Calculated properties

We ran r2SCAN+U on Ba2UMoO6 [Fm-3m] and found that its electron density of states mass is 2.5 m_e, its effective density of conduction states at 300 K is 9.7e+19 per cm³, its distance to the next conduction band of its spin is 0.19 eV, its hole mass is 1.2 m_e, its hole density of states mass is 2.4 m_e and its effective density of valence states at 300 K is 9.6e+19 per cm³.

When the titanium gallium nitride Ti$_{10}$Ga$_{6}$N [P$\bar{3}$1m] is calculated with r2SCAN meta-GGA, the log moment slope with log volume is 1.41 and the hydrostatic bulk modulus is 133 GPa.